BF₃ adsorption on the bare alpha-quartz SiO₂(0001) slab capped by siloxane bridges (coverage 0.70 per nm², intact) was studied in ωB97M-V//r²SCAN+rVV10 (remark: not checked against measurements), where its energy of adsorption, negative when adsorption is favorable equals -0.29 eV.
Within CCSD(T)-corrected RPA+rSE//r²SCAN+rVV10, HF on Si(111) whose top Si atoms each carry one H (coverage 0.87 per nm², intact) (remark: not checked against measurements) is found to have an energy of adsorption, negative when adsorption is favorable of -0.08 eV.
Within HSE06-D3//r²SCAN+rVV10, NH₃ adsorbed on the clean α-Al₂O₃(0001) surface (coverage 0.73 per nm², intact) is found to have an energy of adsorption, negative when adsorption is favorable of -1.84 eV.
Ta(NtBu)(NEt2)3 adsorbed on bare monoclinic HfO2(-111) (coverage 0.57 per nm², intact) was studied in HSE06-D3//r²SCAN+rVV10 (remark: not checked against measurements), where its energy of adsorption, negative when adsorption is favorable equals -2.99 eV.